Computed values

Formula; Space group; System; Theory; Result
orthorhombic TiCa₂O₄; Pnma; valence-band holes; HSE06 + spin-orbit coupling; "Seebeck coefficient at 900 K and a carrier concentration of 1e+18 cm⁻³ 796 μV K⁻¹; Seebeck coefficient at 900 K and a carrier concentration of 1e+19 cm⁻³ 598 μV K⁻¹; Seebeck coefficient at 900 K and a carrier concentration of 1e+20 cm⁻³ 399 μV K⁻¹; Seebeck coefficient at 900 K and a carrier concentration of 1e+21 cm⁻³ 205 μV K⁻¹"
Ba5(BO3)3Br; C2221; -; r2SCAN meta-GGA; "index of refraction for a-polarized light 1.787; nb 1.773; refractive index for light polarized along the c axis 1.769"
tetragonal Ca₂GeSiN₄; I4̄; -; r2SCAN meta-GGA; "convex hull distance ΔE_hull 16 meV/atom; cohesive energy Ec 5.10 eV/atom; density 3.92 g/cm^3"
dissakisite-(La) (CaLaMgAl₂Si₃O₁₃H); -; -; r2SCAN meta-GGA; O RMS displacement per axis at 0 K 0.054 angstrom